DFT results

Calculations on a free-standing (011) film of 8 cation layers cut from polar orthorhombic (Pca21) Hf0.5Zr0.5O2 (polar axis c, Hf and Zr in alternate planes, at -1.5% biaxial strain, bare, faces named by its polarization as cut) with r2SCAN+rVV10 (remark: not checked against measurements; the film left that phase as it relaxed, and what it became depends on the search) yield an excess normal force per unit width per face along the 5.17 Å cell edge (positive in tension) of -3.53 N/m, an excess in-plane normal force per unit width per face perpendicular to the 5.17 Å cell edge (positive in tension) of 10.66 N/m and an abs. excess shear stress (per face, along the 5.17 Å cell axis) of 0.22 N/m.